DFT results

gold(III) phosphate [No. 82] by DFT (r2SCAN) -> volume per atom 12.5 Å^3/atom
Fr₃CeF₇ [No. 8] by r2SCAN+U -> volume per atom 25.6 Å^3/atom
Au₅GeSb₄ [No. 139] by DFT (r2SCAN) -> volume per atom 22.5 Å^3/atom
Na₄LiVI₈ [No. 65] by r2SCAN+U+rVV10 -> volume per atom 34.8 Å^3/atom